{"compound": "Al silicate Si-O scission by F⁻(aq) (cluster model SiF₃-OAl(OH)₂(H₂O))", "system": "1 M etchant, 3 more waters treated explicitly, associative channel", "method": "B3LYP-D4/C-PCM", "remark": "this method missed its lab check; the metal has fewer neighbors than in many solids, so may react far more easily than its film; the metal may hold too few waters; forms with a further bridge, which can be much lower, were left out", "free energy difference at 25 °C between the two points that fix the ωB97M-V barrier (upper minus lower) [kJ/mol]": 30.7}
{"compound": "Si–N bond hydrolysis of the Si₃N₄ cluster model Si(NHSiH₃)₂(OH)–NHSiH₃ in water, assisted by CH₃COOH", "system": "1 M etchant, 3 more waters treated explicitly, associative channel", "method": "B3LYP-D4/C-PCM", "remark": "this method missed its lab check; ωB97M-V's Si-N barriers are far below those from measured etch rates", "free energy difference at 25 °C between the two points that fix the ωB97M-V barrier (upper minus lower) [kJ/mol]": 63.7}
{"compound": "Si–N bond cleavage in Si(NH₂)(OH)₂-NHSiH₃ (a silicon nitride cluster model) by HF₂⁻ with NH₄⁺ in aqueous solution", "system": "associative mechanism, 3 additional explicit waters, preformed etchant complex at 1 mol/L", "method": "B3LYP-D4/C-PCM", "remark": "this method missed its lab check; probably overstates the barrier, as another protonated group would leave first; ωB97M-V's Si-N barriers are far below those from measured etch rates", "free energy difference at 25 °C between the two points that fix the ωB97M-V barrier (upper minus lower) [kJ/mol]": 50.7}
{"compound": "Si-O bond breaking by H2O in the water-solvated Si(OH)₂F-OSiH₃ cluster model of SiO₂", "system": "associative mechanism, in pure water, 4 extra water molecules treated explicitly", "method": "B3LYP-D4/C-PCM", "remark": "this method missed its lab check", "free energy difference at 25 °C between the two points that fix the ωB97M-V barrier (upper minus lower) [kJ/mol]": 60.6}
{"compound": "the aqueous cleavage of the B-O bond of B(OH)F-OSi(OH)3 (a cluster model of borosilicate glass) by water (helped by NH3)", "system": "3 further explicit waters, etchant at 1 mol/L, associative path", "method": "B3LYP-D4/C-PCM", "remark": "this method missed its lab check", "free energy difference at 25 °C between the two points that fix the ωB97M-V barrier (upper minus lower) [kJ/mol]": 55.1}
{"compound": "reaction of aqueous OH⁻ and N(CH₃)₄⁺ with SiH₂(SiH₃)-H that breaks its Si-H bond (a cluster representing silicon)", "system": "associative mechanism, 3 additional explicit waters, preformed etchant complex at 1 mol/L", "method": "B3LYP-D4/C-PCM", "remark": "this method missed its lab check", "free energy difference at 25 °C between the two points that fix the ωB97M-V barrier (upper minus lower) [kJ/mol]": 79.1}
{"compound": "H₃O⁺-promoted hydrolysis in water of the Sc-O bond in Sc(OH)₂(H₂O)-OSi(OH)₃, a cluster model of scandium silicate", "system": "3 extra explicit H2O, [etchant] = 1 M, hydrolysis pathway", "method": "B3LYP-D4/C-PCM", "remark": "this method missed its lab check; the metal has fewer neighbors than in many solids, so may react far more easily than its film; the metal may hold too few waters; ωB97M-V's barriers on metals are below measured ones; forms with a further bridge, which can be much lower, were left out", "free energy difference at 25 °C between the two points that fix the ωB97M-V barrier (upper minus lower) [kJ/mol]": 52.3}
{"compound": "the aqueous oxidation of the Si-Si bond of SiH2(SiH3)-SiH3 (a cluster model of silicon) by HO2⁻", "system": "4 further explicit waters, etchant at 1 mol/L, multistep oxidation", "method": "B3LYP-D4/C-PCM", "remark": "this method missed its lab check", "free energy difference at 25 °C between the two points that fix the ωB97M-V barrier (upper minus lower) [kJ/mol]": 65.1}
{"compound": "aqueous Sc-N scission with HCl as the etching species (ScCl₂(H₂O)-NHSc(OH)₂(H₂O) cluster for ScN)", "system": "route starting with metal binding of the new group, in 1 M pre-associated etchant with 3 extra explicit solvent waters", "method": "B3LYP-D4/C-PCM", "remark": "this method missed its lab check; the metal has fewer neighbors than in many solids, so may react far more easily than its film; the metal may hold too few waters; ωB97M-V's barriers on metals are below measured ones; forms with a further bridge, which can be much lower, were left out", "free energy difference at 25 °C between the two points that fix the ωB97M-V barrier (upper minus lower) [kJ/mol]": 69.2}
{"compound": "aqueous Si-Si bond oxidation reaction SiH(SiH₃)₂-SiH₃ + H₂O₂ (cluster model of silicon)", "system": "extra explicit H2O: 2, etchant: 1 mol/L, reaction type: multistep oxidation", "method": "B3LYP-D4/C-PCM", "remark": "this method missed its lab check", "free energy difference at 25 °C between the two points that fix the ωB97M-V barrier (upper minus lower) [kJ/mol]": 128.8}
{"compound": "the aqueous cleavage of the Zn-O bond of Zn(OH)(H2O)2-OZn(OH)(H2O)2 (a cluster model of an oxide of In, Ga, Zn or Sn, such as IGZO or ITO) by NH2OH (by its O)", "system": "3 further explicit waters, etchant at 1 mol/L, a path on which the metal first binds the new group", "method": "B3LYP-D4/C-PCM", "remark": "this method missed its lab check; the metal has fewer neighbors than in many solids, so may react far more easily than its film; the metal may hold too few waters; ωB97M-V's barriers on metals are below measured ones; forms with a further bridge, which can be much lower, were left out", "free energy difference at 25 °C between the two points that fix the ωB97M-V barrier (upper minus lower) [kJ/mol]": 23.1}
{"compound": "wet-chemical step in which aqueous HF₂⁻ breaks the Si-Cl bond on post-halogen-etch silicon (modeled as the cluster Si(SiH₃)₃-Cl)", "system": "1 M etchant, 6 more waters treated explicitly, associative channel", "method": "B3LYP-D4/C-PCM", "remark": "this method missed its lab check; rough, as its top isn't a saddle", "free energy difference at 25 °C between the two points that fix the ωB97M-V barrier (upper minus lower) [kJ/mol]": 45.3}
{"compound": "H₃O⁺-mediated Sn–O bond hydrolysis in Sn(OH)–OSnOH (SnO cluster model) in aqueous solution", "system": "3 extra explicit H2O, [etchant] = 1 M, hydrolysis pathway", "method": "B3LYP-D4/C-PCM", "remark": "this method missed its lab check; rough, as its top isn't a saddle; the metal has fewer neighbors than in many solids, so may react far more easily than its film; the metal may hold too few waters; ωB97M-V's barriers on metals are below measured ones; forms with a further bridge, which can be much lower, were left out", "free energy difference at 25 °C between the two points that fix the ωB97M-V barrier (upper minus lower) [kJ/mol]": 44.3}
{"compound": "aqueous cleavage of the Si-N bond of Si(SiH3)3-NHSiH3 (a cluster model of silicon-rich nitride) by F⁻", "system": "1 M etchant, 3 more waters treated explicitly, associative channel", "method": "B3LYP-D4/C-PCM", "remark": "this method missed its lab check; the vibrations don't confirm a saddle; ωB97M-V's Si-N barriers are far below those from measured etch rates", "free energy difference at 25 °C between the two points that fix the ωB97M-V barrier (upper minus lower) [kJ/mol]": 92.0}
{"compound": "reaction of HF with H₃O⁺ in water that breaks the Si-O bond of Si(CH₂CH₂CF₃)(CH₃)₂-OSiH₃ (cluster model of a silylated oxide or low-k film)", "system": "with 3 extra waters treated explicitly, 1 mol L⁻¹ preassembled etchant, direct pathway involving no adduct", "method": "B3LYP-D4/C-PCM", "remark": "this method missed its lab check", "free energy difference at 25 °C between the two points that fix the ωB97M-V barrier (upper minus lower) [kJ/mol]": 93.7}
{"compound": "Si–Si cleavage step in silicon wet etching by aqueous HF₂⁻ with NH₄⁺ (cluster model SiH(SiH₃)(OH)-SiH₃)", "system": "associative mechanism, 3 additional explicit waters, preformed etchant complex at 1 mol/L", "method": "B3LYP-D4/C-PCM", "remark": "this method missed its lab check", "free energy difference at 25 °C between the two points that fix the ωB97M-V barrier (upper minus lower) [kJ/mol]": 94.1}
{"compound": "Si(SiH₃)(OH)₂-H + H₂O₂ + F⁻ reaction in water oxidizing the Si-H bond (silicon cluster model)", "system": "multi-step oxidation pathway, 3 extra explicit waters, 1 mol L⁻¹ pre-associated etchant", "method": "B3LYP-D4/C-PCM", "remark": "this method missed its lab check", "free energy difference at 25 °C between the two points that fix the ωB97M-V barrier (upper minus lower) [kJ/mol]": 84.3}
{"compound": "the aqueous cleavage of the Si-O bond of Si(CH3)(OH)2-OH (a cluster model of a low-k organosilicate) by OH⁻", "system": "3 further explicit waters, etchant at 1 mol/L, associative path", "method": "B3LYP-D4/C-PCM", "remark": "this method missed its lab check", "free energy difference at 25 °C between the two points that fix the ωB97M-V barrier (upper minus lower) [kJ/mol]": 59.1}
{"compound": "aqueous oxidation of the Si-H bond of SiH(GeH₃)₂-H (a SiGe cluster model) by H₂O₂ with NH₃", "system": "multi-step oxidation pathway, 3 extra explicit waters, 1 mol L⁻¹ pre-associated etchant", "method": "B3LYP-D4/C-PCM", "remark": "this method missed its lab check", "free energy difference at 25 °C between the two points that fix the ωB97M-V barrier (upper minus lower) [kJ/mol]": 108.6}